Calculated properties

Calculations on monoclinic AsS (arsenic monosulfide) (space group No. 12) with r2SCAN+rVV10 shifted to the HSE06 gap yield a principal index of refraction at λ = 589 nm with vibration direction 3° from c of 2.63, a b-axis refractive index at 589 nm of 3.20 and a refractive index n for 589 nm light polarised nearly normal to the b–c plane of 3.37. Experiment gives AsS (realgar, P21/c) a refractive index of 2.684 (at 589 nm, biaxial crystal).
With r2SCAN+rVV10 shifted to the HSE06 gap, we obtain for Cs3TlHg2Br8 (space group P-3m1) a refractive index at 589 nm (E ⊥ c) of 2.02 and an index of refraction for c-polarized light (589 nm) of 2.14.
With r2SCAN+rVV10 shifted to the HSE06 gap, we obtain for monoclinic Tl3PuCl6 (space group No. 14) an index of refraction at 589 nm almost perpendicular to the ab-plane of 1.85, a principal refractive index at 589 nm (5° from a) of 1.87 and a b-axis refractive index at 589 nm of 1.88.
Calculations on triclinic C2H3N3OS (space group No. 2) with r2SCAN+rVV10 shifted to the HSE06 gap yield a principal refractive index at 589 nm (23° from a) of 1.54, a refractive index for 589 nm light polarised at an angle of 37° to the b-axis of 2.02 and a principal index of refraction at λ = 589 nm with vibration direction 32° from c of 2.02.
Calculations on rhombohedral LiBi2MnO6 (space group No. 146) with r2SCAN+U shifted to the HSE06 gap yield a refractive index at 589 nm (E ⊥ c) of 3.00 and an index of refraction for c-polarized light (589 nm) of 2.49.
Calculations on monoclinic Bi4B6O15 (space group No. 15) with r2SCAN shifted to the HSE06 gap with spin–orbit coupling yield a principal index of refraction at λ = 589 nm with vibration direction 46° from c of 2.24, a b-axis refractive index at 589 nm of 2.25 and a principal refractive index at 589 nm (38° from a) of 2.26.
With r2SCAN+U+rVV10 shifted to the HSE06 gap, we obtain for Ti3SBr4Cl3 (space group P3) a refractive index at 589 nm (E ⊥ c) of 2.48 and an index of refraction for c-polarized light (589 nm) of 2.14.
Calculations on C5H16Cl2O9P2Zn (space group P-1) with r2SCAN+rVV10 shifted to the HSE06 gap yield a refractive index for 589 nm light polarised at an angle of 38° to the b-axis of 1.58, a principal index of refraction at λ = 589 nm with vibration direction 28° from c of 1.61 and a principal refractive index at 589 nm (39° from a) of 1.65.
Calculations on trigonal CsRbKSb (space group No. 164) with r2SCAN+rVV10 shifted to the HSE06 gap yield a refractive index at 589 nm (E ⊥ c) of 2.54 and an index of refraction for c-polarized light (589 nm) of 3.23.
With r2SCAN shifted to the HSE06 gap, we obtain for RbKAu2F8 (space group I-4) a refractive index at 589 nm (E ⊥ c) of 1.69 and an index of refraction for c-polarized light (589 nm) of 1.47.
With r2SCAN+U+rVV10 shifted to the HSE06 gap, we obtain for monoclinic Rb2VI5 (space group No. 8) a b-axis refractive index at 589 nm of 2.07, a principal refractive index at 589 nm (11° from a) of 2.13 and a principal index of refraction at λ = 589 nm with vibration direction 51° from c of 2.19.
With r2SCAN+rVV10 shifted to the HSE06 gap, we obtain for rhombohedral NaLaIn2Br6 (space group No. 146) a refractive index at 589 nm (E ⊥ c) of 2.05 and an index of refraction for c-polarized light (589 nm) of 2.02.
With r2SCAN+rVV10 shifted to the HSE06 gap, we obtain for monoclinic C13H13ClFNO6 (space group No. 4) a b-axis refractive index at 589 nm of 1.57, a principal refractive index at 589 nm (33° from a) of 1.74 and a principal index of refraction at λ = 589 nm with vibration direction 11° from c of 1.78.
Calculations on monoclinic SnSi2Te6 (space group No. 15) with r2SCAN+rVV10 shifted to the HSE06 gap yield a refractive index at 589 nm for light polarized along a of 3.72, a b-axis refractive index at 589 nm of 3.96 and a n(589 nm, E ⊥ ab) of 4.41.
With r2SCAN shifted to the HSE06 gap, we obtain for rhombohedral CdCN2 (cadmium cyanamide) (space group No. 166) a refractive index at 589 nm (E ⊥ c) of 1.80 and an index of refraction for c-polarized light (589 nm) of 2.53.
Calculations on orthorhombic YTaON2 (space group No. 62) with r2SCAN shifted to the HSE06 gap yield a refractive index at 589 nm for light polarized along a of 3.82, a b-axis refractive index at 589 nm of 2.61 and an index of refraction for c-polarized light (589 nm) of 3.34.